First-principles data

At the Boltzmann equation in PET-MAD, on a structure that the potential relaxed and DFT didn't level, rhombohedral lanthanum aluminum oxide (temperature: 600) shows an off-diagonal share of the lattice thermal conductivity at 600 K in an MLIP-based BTE calculation of 16.00 %, a 4ph share of the total scattering rate of heat-carrying phonons at 600 K (phonon BTE with an ML potential) of 13.0 %, a MFP below which phonons contribute 50% of κ_lat at 600 K (ML potential, BTE) of 2.1 nm, an a-axis lattice thermal conductivity at 600 K (BTE, machine-learned potential) of 6.18 W/m·K, a κ_L along b at 600 K (BTE, MLIP) of 6.18 W/m·K and a lattice thermal conductivity along the c axis at 600 K (BTE, MLIP) of 6.90 W/m·K. At the Boltzmann equation in PET-OMat, on a structure that the potential relaxed and DFT didn't level, Ba2O5U (#15) (temperature: 600) shows an off-diagonal share of the lattice thermal conductivity at 600 K in an MLIP-based BTE calculation of 24.00 %, a 4ph share of the total scattering rate of heat-carrying phonons at 600 K (phonon BTE with an ML potential) of 9.0 %, a MFP below which phonons contribute 50% of κ_lat at 600 K (ML potential, BTE) of 10.9 nm, an a-axis lattice thermal conductivity at 600 K (BTE, machine-learned potential) of 1.59 W/m·K, a κ_L along b at 600 K (BTE, MLIP) of 1.50 W/m·K and a lattice thermal conductivity along the c axis at 600 K (BTE, MLIP) of 1.69 W/m·K.